1. Cs₂AgSbF₆ in No. 225, fixed Cs₂KSbF₆ cell: DFT (PBEsol) median ħω of optical transitions 8.233 eV
2. C₂H₆Hg in No. 14: rVV10 V/N 10.7 A^3/atom
3. Y₂NBi in No. 129, shear strain of +2.25% between the [100] and [001] directions: PET-MAD-S 1.6 (machine-learned potential) strain energy per atom 0.734 meV per atom, shear stress component 0.476 GPa
4. GeAs₂Te₄ in No. 166, uniaxial [11-20] strain of +1%: r2SCAN+rVV10 V/N 27.9 A^3/atom